Relaxed structures from a DFT study of the gas-phase abstraction Ir(cod)Cp + OH → Ir(cyclo[CH2CH2CHCHCH2CHCHCH])Cp + H2O; cod: 1,5-cyclooctadiene

They can include metastable forms and fragments. Learned potentials proposed many of the starting structures.

The reactants' complex (13 C, 18 H, 1 Ir and 1 O atoms, doublet), relaxed in ωB97X-D3(BJ):
33
pbc="F F F"
Ir 0.57 0.172 0.368
C 0.236 -1.14 -1.279
H 1.16 -1.696 -1.475
C 0.211 0.205 -1.729
H 1.128 0.592 -2.18
C -1.061 0.951 -2.113
H -1.794 0.241 -2.53
H -0.82 1.65 -2.927
C -1.654 1.735 -0.931
H -2.749 1.849 -1.037
H -1.217 2.743 -0.93
C -1.315 1.107 0.406
H -1.386 1.795 1.257
C -1.47 -0.285 0.696
H -1.627 -0.538 1.75
C -2.082 -1.279 -0.291
H -2.772 -0.75 -0.964
H -2.697 -2.006 0.261
C -0.991 -2.011 -1.08
H -1.366 -2.37 -2.056
H -0.677 -2.906 -0.519
C 1.129 -0.845 2.36
H 0.354 -1.326 2.954
C 1.882 -1.446 1.326
H 1.798 -2.478 0.987
C 2.774 -0.444 0.798
H 3.5 -0.6 0
C 2.669 0.72 1.608
H 3.193 1.657 1.436
C 1.553 0.525 2.47
H 1.166 1.244 3.193
O 1.284 2.167 -0.278
H 1.07 2.767 0.447
